DFT results

At the r²SCAN level, monoclinic B2Cu2SSe3 (No. 5) shows a density ρ of 5.38 g/cm3, a formation energy with respect to competing phases of 43 meV atom⁻¹ and a crystal binding energy relative to isolated atoms of 4.08 eV atom⁻¹.

At the r²SCAN level, Zr3Cu4Si4 (Immm) shows a density ρ of 6.51 g/cm3, a formation energy with respect to competing phases of -6 meV atom⁻¹, a crystal binding energy relative to isolated atoms of 5.29 eV atom⁻¹ and a density of states at the Fermi energy of 0.43 per eV per atom.

At the r²SCAN level, monoclinic Cu2HgS3SeSn (No. 8) shows a density ρ of 5.84 g/cm3, a formation energy with respect to competing phases of 27 meV atom⁻¹ and a crystal binding energy relative to isolated atoms of 3.22 eV atom⁻¹.

According to r²SCAN, cubic TeV3 (No. 223) has a density ρ of 8.00 g/cm3, a formation energy with respect to competing phases of 130 meV atom⁻¹, a crystal binding energy relative to isolated atoms of 4.26 eV atom⁻¹ and a density of states at the Fermi energy of 0.61 per eV per atom.

According to optB86b-vdW, cubic Ba4O3 (No. 221) has a density ρ of 5.84 g/cm3, a formation energy with respect to competing phases of 63 meV atom⁻¹ and a density of states at the Fermi energy of 0.34 per eV per atom.

At the r2SCAN+rVV10 level, rhombohedral ordered Mg0.8Zn0.2Se (No. 160) shows a density ρ of 3.66 g/cm3, a formation energy with respect to competing phases of 30 meV atom⁻¹ and a crystal binding energy relative to isolated atoms of 3.56 eV atom⁻¹.

According to HSE06, orthorhombic AsCuGeTe (No. 31) has a density ρ of 5.75 g/cm3 and a formation energy with respect to competing phases of 10 meV atom⁻¹.

According to PBEsol, Zr2Zn3Al (R-3m) has a density ρ of 6.86 g/cm3, a formation energy with respect to competing phases of -1 meV atom⁻¹ and a density of states at the Fermi energy of 0.88 per eV per atom.

According to r²SCAN, lanarkite-type O5Pb2Se has a density ρ of 7.17 g/cm3, a formation energy with respect to competing phases of -15 meV atom⁻¹ and a crystal binding energy relative to isolated atoms of 3.91 eV atom⁻¹.

According to r²SCAN, Mg2ZrSn (P4/nmm) has a density ρ of 4.85 g/cm3, a formation energy with respect to competing phases of 127 meV atom⁻¹, a crystal binding energy relative to isolated atoms of 3.30 eV atom⁻¹ and a density of states at the Fermi energy of 0.57 per eV per atom.

At the r²SCAN level, L21 Co2FeGa shows a density ρ of 8.86 g/cm3, a formation energy with respect to competing phases of -14 meV atom⁻¹, a crystal binding energy relative to isolated atoms of 4.49 eV atom⁻¹ and a density of states at the Fermi energy of 0.34 per eV per atom.

According to r²SCAN, Eu2SbI (R-3m) has a density ρ of 6.13 g/cm3, a formation energy with respect to competing phases of 1 meV atom⁻¹ and a crystal binding energy relative to isolated atoms of 3.56 eV atom⁻¹.

According to r²SCAN, monoclinic As3Be2PSn2 (No. 5) has a density ρ of 4.90 g/cm3, a formation energy with respect to competing phases of 3 meV atom⁻¹ and a crystal binding energy relative to isolated atoms of 3.51 eV atom⁻¹.

According to r²SCAN, orthorhombic Pd6Se (No. 62) has a density ρ of 10.67 g/cm3, a formation energy with respect to competing phases of 80 meV atom⁻¹, a crystal binding energy relative to isolated atoms of 3.91 eV atom⁻¹ and a density of states at the Fermi energy of 0.67 per eV per atom.

At the r²SCAN level, orthorhombic CaSc2O4 (calcium scandate) (No. 63) shows a density ρ of 3.89 g/cm3, a formation energy with respect to competing phases of 16 meV atom⁻¹ and a crystal binding energy relative to isolated atoms of 6.75 eV atom⁻¹. Experiment gives CaSc2O4 (Pnma) a density of 3.89 g/cm³.

At the r²SCAN level, cubic Cu3Ni (No. 221) shows a density ρ of 9.30 g/cm3, a formation energy with respect to competing phases of 32 meV atom⁻¹, a crystal binding energy relative to isolated atoms of 4.05 eV atom⁻¹ and a density of states at the Fermi energy of 0.47 per eV per atom.